{"formula": "rock-salt BaO", "sg": "Fm-3m", "xc": "optB86b-vdW", "mean atomic volume [A^3/atom]": 21.0}
{"formula": "hexagonal ReB4", "sg": "P6_3/mmc", "xc": "r2SCAN", "formation energy per atom [eV per atom]": -0.20}
{"formula": "Dy2O3", "sg": "Ia-3", "xc": "rev-vdW-DF2", "unit-cell edge length a [Å]": 10.613, "experimental value": "a = 10.66 Å (cubic)"}
{"formula": "tetragonal La2O2Te", "sg": "I4/mmm", "xc": "BEEF-vdW", "formation energy per atom [eV per atom]": -3.04}